{"compound": "Al2O3 in non-crystalline form", "system": "reaction Al-O + CH3OH → Al-OCH3 + H-O of one molecule with one Al-O bond, at one 1.73 Å bond picked for a low transition state, with the attacked Al bonded to 4 O, and the leaving O to 3 Al at angles of 127° and 134° to the bond", "method": "r²SCAN on r²SCAN+rVV10 geometries", "remark": "not checked against measurements; a learned potential made the glass; other bonds change too; the search is unsure in glasses with a metal; includes a lasting rearrangement of the glass", "encounter complex energy relative to the infinitely separated molecule and glass [eV]": 1.33}
{"compound": "bare Pt(111)", "system": "reaction BuSH → C4H9S* + H* (by C-H scission; BuSH = butanethiol), 1.07 nm² cell, gas at 10 Pa", "method": "transition-state theory on r²SCAN+rVV10", "remark": "this method missed its lab check on sticking probabilities; assumes that the H is carried off; its electronic state is in doubt; with estimated vibrations", "log10 of the site-normalized net reaction rate in s⁻¹ at 150 °C, with competing channels neglected": 3.3, "log10 of the site-normalized net reaction rate in s⁻¹ at 250 °C, with competing channels neglected": 4.3, "log10 of the site-normalized net reaction rate in s⁻¹ at 350 °C, with competing channels neglected": 4.3, "log10 of the site-normalized net reaction rate in s⁻¹ at 450 °C, with competing channels neglected": 4.3}
{"compound": "La,F-codoped polar orthorhombic ZrO2 (Pca2₁) with La on 3.12% of cation sites and F on 1.56% of anion sites", "system": "stress-free, one quasi-random Zr31LaO63F cell, uniform polarization reversal with the polar and spacer layers swapping roles", "method": "r²SCAN+rVV10", "V‡ per cation site [Å^3]": 34.43, "calculated E_gap (at the transition state) [eV]": 4.6}
{"compound": "hydroxylated α-cristobalite SiO2(101) (4.9 OH/nm², single silanols)", "system": "etch step (*O)3SiCl + HF(g) + H2O(g) → (*O)3SiF + HCl(g) + H2O(g) (HF replacing Cl, with H2O as the proton's relay), 1.63 nm² cell", "method": "transition-state theory on rev-vdW-DF2//r²SCAN+rVV10", "remark": "r2SCAN+rVV10 missed its lab check on barriers", "common logarithm of the rate coefficient in s⁻¹ for crossing the barrier from the adsorbed state at 25 °C": -6.4, "common logarithm of the rate coefficient in s⁻¹ for crossing the barrier from the adsorbed state at 250 °C": 1.1, "common logarithm of the rate coefficient in s⁻¹ for crossing the barrier from the adsorbed state at 600 °C": 5.1}
{"compound": "wurtzite Al0.75Sc0.25N with Ga on 16.7% of the cation sites", "system": "(0001) film at -3% biaxial strain, one quasi-random Al28Sc12Ga8N48 cell", "method": "r²SCAN+rVV10", "N effective coordination number": 3.8, "mean bond distance of N to its bonded neighbours [Å]": 1.915}
{"compound": "scandium-doped wurtzite GaN (41.7% of cation sites)", "system": "(0001) film at -2% biaxial strain, one quasi-random Ga28Sc20N48 cell, lowest unconstrained path found for polarization reversal in 48 formula units", "method": "r2SCAN", "remark": "not checked against measurements", "energy barrier for polarization reversal [meV per formula unit]": 71.7}
{"compound": "CHC* on N/Ti-terminated TiN(100)", "system": "1.07 nm² cell", "method": "optB88-vdW//rev-vdW-DF2", "remark": "not checked against measurements; the surface itself rearranges", "average formation energy per adsorbate at a coverage of 5.6 nm⁻², relative to gas-phase CH4 and H2 [eV]": 4.08, "average formation energy per adsorbate at a coverage of 7.5 nm⁻², relative to gas-phase CH4 and H2 [eV]": 4.15, "average formation energy per adsorbate at a coverage of 9.3 nm⁻², relative to gas-phase CH4 and H2 [eV]": 4.30}
{"compound": "gaseous Os(OH)4", "system": "name: tetrahydroxoosmium", "method": "CCSD(T)//ωB97X-D3(BJ)", "remark": "not checked against measurements", "VDE of the anion [eV]": 2.86}
{"compound": "CH2NCH2 adsorbed on the Ni/Si termination of NiSi(111)", "method": "rev-vdW-DF2", "adsorbate net charge from Bader charge analysis [e]": -1.64, "Δφ on adsorption at 1.16 nm² per adsorbate [eV]": -0.40, "highest harmonic vibrational frequency of the adsorbate [1/cm]": 3006}
{"compound": "regular Si-Si bond site in the near-interface region of SiO2 on (001)-oriented Si0.75Ge0.25 pseudomorphically strained to Si", "system": "1.4 Å into the Si0.75Ge0.25 from interface 1, at a site bonded to 1 O + 3 Si, Fermi level at the VBM of Si0.75Ge0.25", "method": "r2SCAN", "remark": "one site in one model; not checked against measurements", "ΔEf for charge +2 relative to the neutral site as built [eV]": 2.09, "ΔEf for charge 0 relative to the neutral site as built [eV]": -0.05}
{"compound": "bcc W(100) surface with randomly deposited Cl at a coverage of 3.7 atoms/nm² after annealing", "system": "mean of 2 samples, 161 Å² surface cell", "method": "r²SCAN + Boltzmann transport", "remark": "this method missed its lab check; the bare face reconstructs in this cell", "fraction of drift momentum lost in surface scattering, 1 - p (0 if specular)": 0.655, "(ρ_film − ρ0)·t/2 for a thick film with two identical surfaces [μΩ cm nm]": 12.73}
{"compound": "adsorbed BH2OC(CF3)(CHC(CF3)(O)) on Rh(211)", "method": "rev-vdW-DF2", "max. O-C bond length (adsorbate) [Å]": 1.42, "longest C-C bond length in the adsorbate [Å]": 1.55, "max. C-F bond length (adsorbate) [Å]": 1.36}
{"compound": "4H-SiC", "system": "copper dopant on a silicon site, 4H polytype, charge -1, spin 1, on the hexagonal site of Si, about C3v symmetry, nucleus: Si with 4 C at 1.82 to 1.90 Å, 3.04 Å from the atom with the most spin, mean of 3 alike", "method": "r²SCAN on HSE06 geometries", "remark": "not fully relaxed", "N↑ − N↓ in the atom's Voronoi cell [electrons]": 0.008}
{"compound": "a-Ta2O5 (4.7 OH/nm²)", "system": "reaction C4H10O3P* + H2 → BuPO3H2 + H* at a full inhibitor layer of butylphosphonic acid (bound by BuPO3H2 + OH* → PC4H10O3* + H2O; 4.7 per nm²), 1.27 nm² cell", "method": "HSE06-D3(BJ)//r²SCAN+rVV10", "remark": "r2SCAN+rVV10 missed its lab check on layers' densities and losses; one patch of a glass that a learned potential made; the reference surface relaxed to a lower form; the slab has a lower form", "ETS − EIS, with the adsorbed state as initial state (IS) [eV]": 0.86, "transition-state energy relative to the separated reactants [eV]": 0.70, "ΔEr for forming the adsorbed products from the non-interacting reactants [eV]": 0.57, "net reaction energy with reactants and products at infinite separation [eV]": 2.51, "by-product desorption energy [eV]": 1.94}
{"compound": "Cu", "space_group": "Fm-3m, cubic", "system": "glide on (001) with slip vector 1/2[110]", "method": "LDA on r²SCAN geometries", "remark": "not checked against measurements", "unstable SFE with out-of-plane relaxation only [mJ/m²]": 925}
{"compound": "BaTiO3 perovskite", "system": "(001) film at +3% biaxial strain, space group Amm2, pseudocubic axes a ≤ b, single domain at 0 K and fixed strain", "method": "LDA", "remark": "the same calculation in r2SCAN+rVV10 missed its lab check; the cell is polar, so this may be a frozen ferroelectric's response", "⟨εs⟩": 41.6, "static dielectric constant perpendicular to the film": 66.5, "a-axis static dielectric constant": 29.1, "zero-frequency dielectric constant for E ∥ b": 29.1, "static k value in the c direction": 66.5}
{"compound": "OH/NH-covered β-Si3N4(0001), with 6.0 OH nm⁻² and 6.0 NH nm⁻²", "system": "reaction O-H* + Mo(NMe2)4 → O-Mo(NMe2)3* + HNMe2 (Mo(NMe2)4 = tetrakis(dimethylamido)molybdenum), 1.50 nm² cell", "method": "HSE06-D3(BJ)//r²SCAN+rVV10", "remark": "not checked against measurements; the slab has a lower form", "net reaction energy with reactants and products at infinite separation [eV]": -1.12}
{"compound": "Ru (0001), bare", "system": "reaction Hf(OtBu)4 → C16H35HfO4* + H* (by C-H scission; Hf(OtBu)4 = tetrakis(tert-butoxo)hafnium) at a full inhibitor layer of ethanol (bound by EtOH → C2H5O* + ½ H2; 5.7 per nm²), less one molecule per cell,, 1.57 nm² cell, gas at 10 Pa", "method": "transition-state theory on optB88-vdW//r²SCAN+rVV10", "remark": "not checked against measurements; an unconfirmed saddle; the inhibitors move aside, over an unknown barrier; with estimated vibrations", "Arrhenius activation energy Ea with the adsorbed state as initial state, T = 250 °C [eV]": 1.05, "log10 of the first-order rate constant for reaction of the adsorbed species, in s⁻¹, at 250 °C": 1.2, "log10 of the reverse rate constant in s⁻¹ at 250 °C": 6.6, "log10 γ (γ = reaction probability per collision) at 250 °C": -9.4}
{"compound": "pair of neutral La and Ta atoms in vacuum", "system": "lowest electronic state found", "method": "scalar-relativistic r²SCAN", "energy of the next electron configuration found above the lowest at 0.4 Å separation [eV]": 0.39, "energy of the next electron configuration found above the lowest at 0.7 Å separation [eV]": 0.02, "energy of the next electron configuration found above the lowest at 1.1 Å separation [eV]": 0.80, "energy of the next electron configuration found above the lowest at 1.2 Å separation [eV]": 0.23, "energy of the next electron configuration found above the lowest at 1.3 Å separation [eV]": 0.47, "energy of the next electron configuration found above the lowest at 1.4 Å separation [eV]": 0.02}
{"compound": "Si-Si scission by F⁻(aq) (Si model cluster: Si(OH)3-SiH3)", "system": "1 further explicit water, etchant at 1 mol/L, associative path", "method": "PBE0-D3(BJ)/SMD//B3LYP-D4", "remark": "this method missed its lab check; with so few waters the separated reactants lie too high, so the etchant seems too reactive", "Gibbs energy of activation at 25 °C taken as the largest increase from the reactants or any preceding minimum [kJ/mol]": 27.8, "log10 k (Eyring, per bond, k in s⁻¹, 25 °C, 1 M etchant)": 7.9}
{"compound": "gas-phase reaction GeH3(NHMe) → GeH3 + NHMe", "method": "a collision-limit estimate on PBE0-D3(BJ)", "remark": "not checked against measurements", "upper limit of log10 k∞ (k∞ in s⁻¹) at 200 °C": -15.6, "upper limit of log10 k∞ (k∞ in s⁻¹) at 300 °C": -9.7, "upper limit of log10 k∞ (k∞ in s⁻¹) at 400 °C": -5.6}
{"compound": "the reaction Ta(N(CH3)2)3(NH2)* → Ta(N(CH3)2)3(NH)* + H* on N-terminated ε-TaN(10-11)", "method": "harmonic transition-state theory on rev-vdW-DF2", "remark": "this method missed its lab check on barriers", "log10(kf/s⁻¹) at 200 °C": 5.8, "log10(kf/s⁻¹) at 300 °C": 7.2, "log10(kf/s⁻¹) at 400 °C": 8.1, "log₁₀(k_−1/s⁻¹), reverse step, per site with θ = 1 for each reacting adsorbate, T = 300 °C": -6.1}
{"compound": "alpha-GeTe", "space_group": "R3m, rhombohedral", "system": "molybdenum dopant on a germanium site", "method": "DD-RSH-CAM", "remark": "a further charge may be stable; this method missed its lab check", "highest stable charge q [e]": 1, "lowest thermodynamically stable charge state [e]": 0.00}
{"compound": "Al(CH3CH(CH2)CH3)3* → Al(CH3CH(CH2)CH3)2* + CH3CH(CH2)CH3* on the Al/Sc-terminated Al3Sc(111) surface", "method": "harmonic transition-state theory on rev-vdW-DF2", "remark": "this method missed its lab check on barriers", "log10(kf/s⁻¹) at 200 °C": 8.9, "log10(kf/s⁻¹) at 300 °C": 9.4, "log10(kf/s⁻¹) at 400 °C": 9.7, "log₁₀(k_−1/s⁻¹), reverse step, per site with θ = 1 for each reacting adsorbate, T = 300 °C": 5.4, "common logarithm of the reaction probability per molecule striking the surface from the gas at 300 °C": 0.0}
{"compound": "gaseous BHF⁻", "system": "singlet, anion of: fluorohydridoboron", "method": "ωB97X-D3(BJ)", "Hirshfeld charge on B [e]": -0.54, "Hirshfeld charge on H [e]": -0.19, "Hirshfeld charge on F [e]": -0.27}
{"compound": "Mo((CH3)3CN)2(CH3NCH2)(N(CH3)2) adsorbed on Si-terminated tetragonal MoSi2(112)", "method": "r²SCAN+rVV10//rev-vdW-DF2", "remark": "the same calculation in rev-vdW-DF2 missed its lab check", "E_f (vs. Mo(s), CH4(g), NH3(g), H2(g)) [eV]": 9.12}
{"compound": "initially bare wurtzite ZnO(10-10), after replacing 8.9 O per nm² by S", "system": "reaction O(surface) + H2S(g) → S(surface) + H2O(g), 1.34 nm² cell", "method": "r²SCAN+rVV10", "remark": "not checked against measurements; a rebuilt layer, which a real surface needn't reach", "mean reaction energy between zero coverage and this coverage [eV]": -0.86, "mean energy change of the reaction on going from 6.0 nm⁻² to this coverage [eV]": -0.66}
{"compound": "low-density amorphous InGaZnO4 (5.53 g/cm³)", "system": "Zn atom (bonded to 4 O at 1.94 to 2.14 Å), defect-free, quenched sample 5", "method": "r2SCAN", "remark": "such values missed their lab check; a learned potential made the glass", "C_Q (e²qQ/h) of ⁶⁷Zn [MHz]": -19.3, "electric field gradient asymmetry parameter": 0.67}
{"compound": "reaction Al(acac)(CH3)2* → Al(CH3)2* + acac* on Mo(111)", "system": "acac: acetylacetonate", "method": "harmonic transition-state theory on RPBE//rev-vdW-DF2", "remark": "the barrier may be far too high, as the path may not begin at the reactant's lowest pose", "log10(kf/s⁻¹) at 200 °C": 8.7, "log10(kf/s⁻¹) at 300 °C": 9.5, "log10(kf/s⁻¹) at 400 °C": 10.0, "log₁₀(k_−1/s⁻¹), reverse step, per site with θ = 1 for each reacting adsorbate, T = 300 °C": 6.6, "common logarithm of the reaction probability per molecule striking the surface from the gas at 300 °C": -2.4}
{"compound": "ordered Ga0.125Al0.875N", "space_group": "Cm, monoclinic", "system": "boron dopant on an aluminum site, an ordered alloy, on the 4b site with 4 N neighbours at a mean 1.89 Å", "method": "r2SCAN", "Q_Bader(B), q = 0 [e]": 2.20}
{"compound": "Mo(C6H6) bound to the (001) face of β-Mo2N terminated by both molybdenum and nitrogen", "method": "rev-vdW-DF2", "remark": "this method missed its lab check", "energy of formation from Mo(s), CH4(g) and H2(g) [eV]": 6.02}
{"compound": "hcp Ru(0001) / 12 atomic planes of O-terminated rutile RuO2(100) / hcp Ru(0001) junction", "system": "listed from the bottom up, matched at 12:5:12 surface cells, strained by up to 3%, close-packed rows parallel", "method": "LDA + Landauer transport", "remark": "the same calculation in r2SCAN missed its lab check on sharp joins of pure metals; an idealized interface; a layer is distorted or partly rebuilt; its magnetic state is unsure; a lower structure may exist", "spin-up specific resistance [fΩ m²]": 5.39, "spin-down resistance-area product [fΩ m²]": 5.39}